Task: estimate the r2SCAN meta-GGA result for the V_Ti–S complex in AlN2Ti in I4_1/amd (remark: not checked against measurements; the small cell strains the interstitial, raising its energy; the lone vacancy reconstructs, with one Al atom moved from its own site to a site of Ti).
Answer: log10 of the vacancy concentration per host atom required to trap 50% of the S at 100 °C -18.7, log10 of the vacancy concentration per host atom required to trap 50% of the S at 400 °C -10.3 and log10 of the vacancy concentration per host atom required to trap 50% of the S at 800 °C -6.4